| crystal | symmetry | system | functional | remark | result |
|---|---|---|---|---|---|
| VPt3 | Pm-3m | (111) surface, 6.8 Å film | LDA (VWN) | - | density of states N(E) averaged over approximately EF ± 0.2 eV 1.291 states/eV per atom; spin polarisation of the electronic states near the Fermi level 46.39 %; largest local spin magnetic moment μ_spin 1.151 μB |
| hexagonal HfSi | P63/mmc, No. 194 | (10-10) surface plane, 12.9 Å slab | DFT (PBEsol) | - | density of states N(E) averaged over approximately EF ± 0.2 eV 0.273 states/eV per atom |
| TaMoSe4 | Cm | sheet, 2 layers | DFT-LDA | - | density of states N(E) averaged over approximately EF ± 0.2 eV 0.600 states/eV per atom |
| ScVSi4 | - | (110) film, about 8 Å thick (on the ordered crystal's own axes), with La for the outermost Sc | DFT (PBEsol) | doubtful: the cells may differ in a second way, such as a distortion that only some of them made, so their differences needn't come from the stated change | density of states N(E) averaged over approximately EF ± 0.2 eV 0.642 states/eV per atom; spin polarisation of the electronic states near the Fermi level 2.74 %; largest local spin magnetic moment μ_spin 0.817 μB |
| anti-NiAs-type NNb | - | (10-10) surface plane, 5.2 Å slab | DFT (PBEsol) | - | density of states N(E) averaged over approximately EF ± 0.2 eV 0.780 states/eV per atom |
| PdCo2 | P-3m1 | - | LDA (VWN) | - | density of states N(E) averaged over approximately EF ± 0.2 eV 0.920 states/eV per atom; average electron speed at the Fermi level 3.599 10⁵ m/s; spin polarisation of the electronic states near the Fermi level -61.08 %; largest local spin magnetic moment μ_spin 1.800 μB |
| orthorhombic CHfN2Ti2 | Imm2, No. 44 | - | RPBE | - | density of states N(E) averaged over approximately EF ± 0.2 eV 0.360 states/eV per atom |
| tetragonal NRuW | P4/nmm, No. 129 | - | DFT (PBE) | - | density of states N(E) averaged over approximately EF ± 0.2 eV 0.723 states/eV per atom |
| orthorhombic NiPtSi2 | Pmc21, No. 26 | (010) surface plane, 5.9 Å slab | DFT (PBE) | - | density of states N(E) averaged over approximately EF ± 0.2 eV 0.637 states/eV per atom |
| eta-AuSn4 | Ccce, No. 68 | - | rev-vdW-DF2 | doubtful | density of states N(E) averaged over approximately EF ± 0.2 eV 0.481 states/eV per atom |
| trigonal N2NbTa | P-3m1, No. 164 | (10-10) surface plane, 7.5 Å slab | WC | - | density of states N(E) averaged over approximately EF ± 0.2 eV 0.461 states/eV per atom |
| trigonal CrSb2Ti | P-3m1, No. 164 | (11-20) surface plane, 6.1 Å slab | DFT (PBE) | - | density of states N(E) averaged over approximately EF ± 0.2 eV 0.611 states/eV per atom; spin polarisation of the electronic states near the Fermi level 12.28 %; largest local spin magnetic moment μ_spin 3.797 μB |
| orthorhombic Nb2W3 | Fmmm, No. 69 | - | DFT (PBEsol) | - | density of states N(E) averaged over approximately EF ± 0.2 eV 0.499 states/eV per atom |
| fcc Ag | - | - | LDA (VWN) | - | density of states N(E) averaged over approximately EF ± 0.2 eV 0.263 states/eV per atom; average electron speed at the Fermi level 14.17 10⁵ m/s |
| cubic LiZn | Pm-3m, No. 221 | (110) surface plane, 8.6 Å slab | PBE+D3(BJ) | - | density of states N(E) averaged over approximately EF ± 0.2 eV 0.452 states/eV per atom |
| tetragonal MoO2 | - | - | DFT (PBEsol) | doubtful | density of states N(E) averaged over approximately EF ± 0.2 eV 0.492 states/eV per atom; spin polarisation of the electronic states near the Fermi level 30.62 % |
| AlNZr2 MAX phase | - | (10-10) surface plane, 14.1 Å slab | r2SCAN meta-GGA | - | density of states N(E) averaged over approximately EF ± 0.2 eV 0.587 states/eV per atom |
| orthorhombic Co9Cu | Amm2, No. 38 | - | DFT (PBE) | - | density of states N(E) averaged over approximately EF ± 0.2 eV 0.790 states/eV per atom; spin polarisation of the electronic states near the Fermi level -59.10 %; largest local spin magnetic moment μ_spin 1.691 μB |
| HfNbN2 | C2/m | (010) surface, 7.7 Å film | PW91 | - | density of states N(E) averaged over approximately EF ± 0.2 eV 0.609 states/eV per atom |
| monoclinic MoSi4W | C2/m, No. 12 | (100) surface plane, 8.1 Å slab | DFT (PBEsol) | - | density of states N(E) averaged over approximately EF ± 0.2 eV 0.533 states/eV per atom |
| Sr2HfRuO6 | I4/m | - | DFT (PBE) | - | density of states N(E) averaged over approximately EF ± 0.2 eV 0.284 states/eV per atom; spin polarisation of the electronic states near the Fermi level -99.17 %; largest local spin magnetic moment μ_spin 1.085 μB |
| CrPtSb2 | - | (10-10) thin film, roughly 7 Å in thickness, outermost Sb sites occupied by As | DFT (PBEsol) | - | density of states N(E) averaged over approximately EF ± 0.2 eV 0.514 states/eV per atom; spin polarisation of the electronic states near the Fermi level 32.07 %; largest local spin magnetic moment μ_spin 2.952 μB |
| orthorhombic NbW | Cmmm, No. 65 | (100) surface plane, 11.2 Å slab | DFT-LDA | - | density of states N(E) averaged over approximately EF ± 0.2 eV 1.165 states/eV per atom |
| Cu | Fm-3m | (001) surface, 14.3 Å film | BLYP | - | density of states N(E) averaged over approximately EF ± 0.2 eV 0.303 states/eV per atom |
| tetragonal HfN2Zr | P4/mmm, No. 123 | (110) surface plane, 6.8 Å slab | PW91 | - | density of states N(E) averaged over approximately EF ± 0.2 eV 0.368 states/eV per atom |
| Al2Co | - | (001) thin film, ~8 Å thick | DFT (PBE) | doubtful | density of states N(E) averaged over approximately EF ± 0.2 eV 1.182 states/eV per atom |
| omega-Zr | P6/mmm, No. 191 | (0001) surface plane, 5.2 Å slab | rVV10 | - | density of states N(E) averaged over approximately EF ± 0.2 eV 1.582 states/eV per atom |
| NaCl-type LaP | - | - | DFT (PBE) | doubtful | density of states N(E) averaged over approximately EF ± 0.2 eV 0.083 states/eV per atom |
| hexagonal AgLi | P63/mmc, No. 194 | - | PW91 | - | density of states N(E) averaged over approximately EF ± 0.2 eV 0.308 states/eV per atom; average electron speed at the Fermi level 10.45 10⁵ m/s |
| Mn | Fm-3m | (111) surface, 14.0 Å film | r2SCAN meta-GGA | doubtful | density of states N(E) averaged over approximately EF ± 0.2 eV 1.117 states/eV per atom |
| hexagonal Al3Lu | P63/mmc, No. 194 | - | r2SCAN+rVV10 | - | density of states N(E) averaged over approximately EF ± 0.2 eV 0.329 states/eV per atom |
| hexagonal CN2NbW2 | P-6m2, No. 187 | - | DFT (PBE) | - | density of states N(E) averaged over approximately EF ± 0.2 eV 0.291 states/eV per atom |